5-atom Ru cluster on the bare RuO2(110) surface, lowest form found, unreacted with the surface by r2SCAN+rVV10 (remark: this method missed its lab check; rests on an intact structure that is metastable against reacting with the surface; the slab's magnetism may be an artefact) => fragmentation energy into adsorbed clusters of 3 and 2 atoms 2.25 eV
Pt_5/c-TaN(100) (clean surface, distorted cubic substrate), lowest form found, unreacted with the surface by r2SCAN+rVV10 (remark: this method missed its lab check; rests on an intact structure that is metastable against reacting with the surface; the slab's magnetism may be an artefact; a soft, vacancy-free slab, unlike the real crystal) => fragmentation energy into adsorbed clusters of 3 and 2 atoms 1.25 eV
a 5-atom Rh cluster on monolayer MoSe2, lowest form found, unreacted with the surface by rev-vdW-DF2 (remark: the same calculation in r2SCAN+rVV10 missed its lab check; rests on an intact structure that is metastable against reacting with the surface) => fragmentation energy into adsorbed clusters of 3 and 2 atoms 2.51 eV
Mo cluster with 5 atoms on Ti(0001), lowest form found, unreacted with the surface by PBEsol (remark: the same calculation in r2SCAN+rVV10 missed its lab check; rests on an intact structure that is metastable against reacting with the surface; the program warned about an electronic state; the slab's magnetism may be an artefact) => fragmentation energy into adsorbed clusters of 3 and 2 atoms 1.12 eV
Rh_5 cluster on the clean wurtzite ZnO(10-10) surface, lowest form found, unreacted with the surface by r2SCAN+rVV10 (remark: this method missed its lab check; rests on an intact structure that is metastable against reacting with the surface) => fragmentation energy into adsorbed clusters of 3 and 2 atoms 2.10 eV
a 5-atom Ir cluster on monolayer WS2, lowest form found, unreacted with the surface by rev-vdW-DF2 (remark: the same calculation in r2SCAN+rVV10 missed its lab check; rests on an intact structure that is metastable against reacting with the surface) => fragmentation energy into adsorbed clusters of 3 and 2 atoms 4.47 eV
Ru_5 cluster on 1L-MoS2, lowest form found, unreacted with the surface by r2SCAN+rVV10 (remark: this method missed its lab check; rests on an intact structure that is metastable against reacting with the surface) => fragmentation energy into adsorbed clusters of 3 and 2 atoms 2.61 eV
Au_5 on bare Si(100)-p(2×2) featuring buckled surface dimers, no passivation, lowest form found, unreacted with the surface by PBEsol (remark: the same calculation in r2SCAN+rVV10 missed its lab check; rests on an intact structure that is metastable against reacting with the surface) => fragmentation energy into adsorbed clusters of 3 and 2 atoms 0.79 eV
5-atom Ni cluster on α-cristobalite SiO2(101) with 4.9 F per 100 Å², lowest form found, unreacted with the surface by rev-vdW-DF2 (remark: the same calculation in r2SCAN+rVV10 missed its lab check; rests on an intact structure that is metastable against reacting with the surface) => fragmentation energy into adsorbed clusters of 3 and 2 atoms 3.41 eV
Pd 5-atom cluster on the bare (001) face of tetragonal W2N (β-Mo2N-type), lowest form found, unreacted with the surface by RPBE (remark: the same calculation in r2SCAN+rVV10 missed its lab check; rests on an intact structure that is metastable against reacting with the surface; the surface is metastable, as it has a lower form) => fragmentation energy into adsorbed clusters of 3 and 2 atoms 1.77 eV
Cu_n cluster (n = 5) adsorbed on a 1T-phase PtSe2 monolayer, lowest form found, unreacted with the surface by rev-vdW-DF2 (remark: the same calculation in r2SCAN+rVV10 missed its lab check; rests on an intact structure that is metastable against reacting with the surface; the flat form isn't level) => fragmentation energy into adsorbed clusters of 3 and 2 atoms 1.48 eV